Formula & Symmetry & Case & Theory & Remark & Result \\
\hline
OH-terminated amorphous SiO$_{2}$ (4.1 OH nm⁻²) & - & O atom (in a molecule with no bond to the surface; bonded to C; accepting 2 H bonds from O) of intact adsorbed HCOOH, coverage = 0.69/nm2 & PBEsol ΔSCF on r²SCAN+rVV10 geometries & its lab check passed, but had no case like this; one small patch, and a learned potential made the glass; the surface is metastable, as it has a lower form & core-level O 1s binding energy (from the vacuum level of the adsorbate-free surface, calibrated to one measured line) 538.83 eV; core-level O 1s binding-energy shift (relative to the substrate's own line) 0.67 eV \\
amorphous In-Ga oxide (In:Ga = 1:1) & - & 12 O atoms (those within 4 Å of the defect) at an O vacancy (charge 0; the missing O was bonded to 1 In and 2 Ga; nearest metals Ga at 1.4 Å, Ga at 1.6 Å, In at 2.6 Å, In at 3.8 Å and In at 3.9 Å) & r²SCAN & not checked against measurements; a learned potential made the glass & mean initial-state O 1s binding-energy shift (relative to the same atoms without the defect) -0.06 eV \\
wurtzite GaN with Zn on 8.33% of the cation sites and O on 8.33% of the anion sites & - & stress-free, one quasi-random Ga44Zn4N44O4 cell, single domain & LDA & not checked against measurements & piezoelectric constant e33 0.84 C/m²; piezoelectric constant e31 -0.47 C/m²; piezoelectric constant e15 -0.32 C/m²; piezoelectric constant e31,f of a clamped film -0.69 C/m² \\
low-density a-InGaZnO$_{4}$ model with ρ = 5.24 g·cm⁻³ & - & O atom (bonded to 1 Ga and 2 Zn; 3.30 Å from the defect) at interstitial H (charge -1; as a hydroxyl; nearest metals Ga at 2.5 Å, In at 2.6 Å, Zn at 2.8 Å, In at 3.0 Å and In at 3.1 Å) & HSE06 on r²SCAN geometries & such values missed their lab check; a learned potential made the glass; metals trap two of the electrons, and in HSE06 such forms are almost never as stable as charge +1 & quadrupole coupling C_Q of ¹⁷O 5.05 MHz \\
dangling-bond center Ga2Al≡As• near the interface between Al$_{2}$O$_{3}$ and an As-terminated GaAs(001) substrate & - & 1.0 Å into the GaAs from interface 2, the lower As-terminated (001) face of GaAs against Al2O3, total charge 0, reaction: As• + H2 → As-H + H & RPBE & one path at one site in one model; the released atom ends up bonded, not free; not checked against measurements & energy of the initial state relative to the neutral passivated site alone and a free H atom -1.34 eV; energy of the transition state relative to the neutral passivated site alone and a free H atom -0.96 eV \\
gas-phase dissociation PEt2⁻ → PEt + C2H5⁻ & - & - & ωB97M-V//ωB97X-D3(BJ) & not checked against measurements & dissociation energy at 0 K 3.86 eV \\
isolated neutral Mn–Kr atom pair & - & head-on impact, CM-frame energies, lowest electronic state obtained & scalar-relativistic CCSD(T) & not checked against measurements & distance of closest approach (at 1000 eV) 0.569 Å; distance of closest approach (at 3000 eV) 0.3933 Å \\
θ-alumina & - & defect pair of a fluorine dopant on an oxygen site and an interstitial hydrogen atom, charge 0, at a 3-fold site of O, C1 symmetry, local vibrational mode: the 3rd highest of 3, a bend or wag of H across its bonds to Al and Al & HSE06 at r²SCAN's lattice & - & harmonic wavenumber 1194 cm-1 \\
gas-phase dissociation SiMe(OH)3 → SiMe(OH)2 + OH & - & - & CCSD(T)//ωB97X-D3(BJ) & not checked against measurements & bond dissociation energy at 0 K 5.86 eV \\
bare Rh(111) & - & O atom (in C2CoNO3; bonded to C; one of 2 alike) of reacted Co(CO)3(NO) (split into C2CoNO3 (on Rh) and CO (on Rh)), coverage 1.01 per nm² & r²SCAN on r²SCAN+rVV10 geometries & other products may be lower & Bader charge of O (ground state) -1.12 e; Bader charge of O (with the core hole, counting its charge) -0.73 e; adsorbate's gain of Bader electrons with the core hole (which overstates the charge transfer) 0.89 \\
amorphous Si3N4 with 4.3 NH2 and 4.3 NH per nm² & - & tricarbonyl(trimethylenemethane)ruthenium adsorbed on a full inhibitor layer of acetylacetone (enol) (bound by Hacac + NH2* → C5H7O2* + NH3; 3.4 per nm²), less one molecule per cell,, 1.16 nm² cell & rev-vdW-DF2//r²SCAN+rVV10 & not checked against measurements; one patch of a glass that a learned potential made; the slab has a lower form & molecular adsorption energy (negative if bound) -0.58 eV \\
appearance of Br⁺ from gaseous GaF$_{2}$Br under electron impact (co-products: GaF$_{2}$ + 2 e⁻) & - & - & ωB97M-V//ωB97X-D3(BJ) & not checked against measurements & thermochemical threshold energy at 0 K 15.17 eV \\
monoclinic hafnium oxide & P2$_{1}$/c & interstitial iron atom, charge +2, spin 2, about Ci symmetry, nucleus: Fe with 4 O at 1.94 to 1.98 Å and 2 Hf at 2.54 Å, part of the defect and with the most spin & DD-PBE0 on HSE06 geometries & - & net spin on the atom (in its Voronoi cell) 3.599 electrons \\
an isolated pair of neutral O and Mn atoms & - & lowest electronic state found, head-on collision, by centre-of-mass energy & scalar-relativistic MP2 & not checked against measurements & distance of closest approach (at 1 eV) 1.259 Å; distance of closest approach (at 3 eV) 1.211 Å; distance of closest approach (at 10 eV) 1.092 Å; distance of closest approach (at 30 eV) 0.924 Å; distance of closest approach (at 100 eV) 0.720 Å; distance of closest approach (at 300 eV) 0.550 Å \\
Si$_{0.5}$Ge$_{0.5}$(100)-2×1 with one H saturating the dangling bond of each dimer atom & - & etch step (*Ge)2(*SiH)GeH + NF2(g) → (*Ge)2(*SiH)Ge• + NHF2(g) (NF2• taking H), simulation cell of 1.22 nm² & rev-vdW-DF2//r²SCAN+rVV10 & r2SCAN+rVV10 missed its lab check on barriers; one random arrangement of the alloy; semilocal DFT tends to lower or remove radicals' barriers & activation barrier (from the adsorbed state) 0.11 eV; transition-state energy (relative to the separated reactants) -0.01 eV; reverse barrier (from the adsorbed products) 0.46 eV; overall barrier (largest rise from any state to a later one, desorption included) 0.25 eV \\
clean Ru(0001) surface & - & reaction MoO2Cl2 → MoO2Cl* + Cl* at a full inhibitor layer of trimethoxy(propyl)silane (bound by Si(nPr)(OMe)3 → SiC6H15O3* + ½ H2; 1.9 per nm²), less one molecule per cell,, surface cell area 1.57 nm², p = 10 Pa & transition-state theory on r²SCAN+rVV10 & not checked against measurements; an upper limit; with estimated vibrations & log10 of the net rate per site in s⁻¹, ignoring competing reactions (250 °C) 4.2; log10 of the net rate per site in s⁻¹, ignoring competing reactions (400 °C) 4.2; log10 of the net rate per site in s⁻¹, ignoring competing reactions (550 °C) 4.1 \\